Simulation summary

Q: What does r2SCAN meta-GGA give for a Ga atom (bonded to 5 O; 2.44 Å from the defect) at interstitial H (charge -1; as a hydroxyl; nearest metals Ga at 2.4 Å, Ga at 2.5 Å, Ga at 2.5 Å, Ga at 2.7 Å and Ga at 2.8 Å) in amorphous oxide of In and Ga in the atomic ratio 1:5 (remark: such values missed their lab check; a learned potential made the glass; metals trap two of the electrons, and in HSE06 such forms are almost never as stable as charge +1)?
A: The quadrupole coupling C_Q of ⁷¹Ga is -25.5 MHz and the field-gradient asymmetry η is 0.47.